Simulation summary

When BaSrCd2 [R3m] is calculated with DFT (r2SCAN), the density is 4.386 g/cc, the avg. NN distance rNN is 3.225 angstrom, the length of lattice vector a is 5.030 angstrom, the c is 23.31 angstrom and the average Cd-site bond length (3 nearest neighbors) is 2.904 angstrom.